YScO3 (space group Pnma) by r2SCAN → volume 12 Å³ per atom